Q: What does r²SCAN+SOC give for the (001) facet of Pt3Ti2 (Cmcm, no. 63) (d_slab = 4.6 Å)?
A: The mean density of states in a window of roughly ±0.2 eV centred on EF is 0.704 states/eV per atom.

Task: estimate the MEAM (force field) result for the (001) surface of MnCo8 (I4/mmm) (6.9 Å film).
Answer: surface energy γ 2.02 J/m^2

Q: What does PBEsol give for Al2Fe3 (Fdd2, no. 43)?
A: The cell volume per atom is 12.1 Å³ per atom.

Q: What does r²SCAN-L give for the (11-20) facet of ZnNiBa2 (R3m, no. 160) (d_slab = 8.7 Å)?
A: The calculated band gap is 0.00 eV.

Task: estimate the r²SCAN+D3(BJ)-ATM result for the (100) facet of In6P5As (C2, no. 5) (d_slab = 6.3 Å).
Answer: surface energy γ 0.86 J/m^2

Q: What does r²SCAN+rVV10 give for the (110) facet of ZnRhSc2 (Fm-3m, no. 225) (d_slab = 4.6 Å)?
A: The surface energy γ is 1.49 J/m^2.

Q: What does r²SCAN+rVV10 give for a neutral Mn vacancy (10-fold site) in BaSr2Mn2Si4O14 (C2) (46-atom cell)?
A: The calculated widest DOS gap near the Fermi level EF is 0.869 eV and the calculated energy of the lowest unoccupied state relative to the highest occupied state is 0.869 eV.

Task: estimate the PBEsol result for a neutral Mo vacancy defect (VMo) (site 1 of 4) in Mo13Nb3 (Pm-3m, no. 221) (32-atom supercell) (remark: doubtful).
Answer: mean density of states in a window of roughly ±0.4 eV centred on EF 0.674 states/eV per atom

Task: estimate the HSE06 result for a neutral As vacancy defect (VAs) (next to 2 Mo, 1 P and 1 W) in Mo2W2P5As3 (Cm, no. 8) (36-atom cell, μi = μi(pure element)) (remark: doubtful: it includes the strain energy of another functional's geometry).
Answer: E_f 3.60 eV

Task: estimate the BEEF-vdW result for the (10-10) facet of Ga4NiRh2La (R-3m, no. 166) (d_slab = 6.0 Å).
Answer: mean density of states in a window of roughly ±0.2 eV centred on EF 0.748 states/eV per atom

Q: What does r²SCAN give for neutral antisite Zn on the Cd sublattice (ZnCd) (site 1 of 2) in ordered Cd0.8Zn0.2Te (I-4m2, no. 119) (30-atom supercell)?
A: The mean outward relaxation of the nearest neighbours around the defect is -0.156 Å and the maximum host-atom displacement is 0.156 Å.

Task: estimate the PBEsol+DMFT result for Sn3Ru8FeSc6 (P-31m, no. 162) (dopants far apart).
Answer: largest persistent d-electron local moment in the paramagnet 1.989 Bohr magnetons and largest equal-time local magnetic moment of any d shell 2.356 Bohr magnetons

Q: What does r²SCAN+rVV10+SOC give for the (101) facet of MoTa8 (I4/mmm, no. 139) (d_slab = 12.3 Å)?
A: The work function Φ is 3.94 eV.

Task: estimate the MACE-MPA-0 (machine-learned potential) result for Cr substituting for Al in Zr3AlC2 MAX phase (P63/mmc) (1 in 6).
Answer: ΔE_sub 1.94 eV

Task: estimate the r²SCAN result for the (100) facet of GaAg2CaS4 (I-42m, no. 121) (d_slab = 13.6 Å).
Answer: mean density of states in a window of roughly ±0.2 eV centred on EF 0.370 states/eV per atom

Task: estimate the r²SCAN result for the (11-20) facet of Zr2HfSiC4 (P3m1, no. 156) (d_slab = 3.4 Å).
Answer: CBM depth below vacuum 2.60 eV

Task: estimate the LDA result for Pb at the Ga position (PbGa) (site 2 of 2) in Ga4CaO7 (C2/c, no. 15) (substitution level 1/8) (remark: doubtful: the moment doesn't fit the electron count, so bands are partly filled on this k-mesh).
Answer: net spin magnetization integrated over the cell 0.847 Bohr magnetons and largest local spin magnetic moment μ_spin 0.160 Bohr magnetons

Q: What does HSE06 give for the (100) facet of Ni2PtCo (I4/mmm, no. 139) (d_slab = 5.4 Å) (remark: doubtful: it includes the strain energy of another functional's geometry)?
A: The surface energy γ is 1.65 J/m^2.

Task: estimate the LDA result for the (10-10) facet of Ga3FeMg2 (P6_3/mmc, no. 194) (d_slab = 4.5 Å).
Answer: work function Φ 3.73 eV

Q: What does r²SCAN+SOC give for neutral antisite Zn on the Y sublattice (ZnY) in Zn2IrY3Mg3 (P31m, no. 157) (27-atom cell, μi = μi(pure element)) (remark: doubtful: it includes the strain energy of another functional's geometry)?
A: The E_f is 1.46 eV.

Task: estimate the rVV10 result for an isolated sheet of WTaS4 (Pmmn, no. 59) (3-layer).
Answer: work function Φ 6.01 eV

Task: estimate the r²SCAN result for Ta3Si (I-4, no. 82).
Answer: lattice parameter a 10.26 Å, lattice constant c 5.116 Å, density ρ 14.09 g/cc, mean nearest-neighbour (NN) spacing 2.583 Å and shortest nearest-neighbor distance 2.578 Å
Experimentally, Ta3Si (PTi3 type, P42/n) has a density of 14.11 g/cm³.

Task: estimate the HISS+SOC result for a thin (010)-oriented layer of TlLi2Cl3 (roughly 8 angstroms thick, using the ordered phase's crystallographic axes, outermost thallium atoms replaced by cesium).
Answer: calculated band gap 5.35 eV

Task: estimate the MACE-MPA-0 (machine-learned potential) result for Al at the Co position (AlCo) in ZrCo2Si2 (I4/mmm, no. 139) (substitution level 1/10).
Answer: ΔE_sub 1.04 eV